DFT results

At the DFT (r2SCAN) level, ZrTi2Nb6 (space group C2/m) shows a softest optical mode frequency at q = 0 (negative if unstable) of 89.05 cm-1.
According to PET-OMat-S (machine-learned potential), Ru3CoNb2 (space group Cmmm, #65) has a softest optical mode frequency at q = 0 (negative if unstable) of 98.89 cm-1.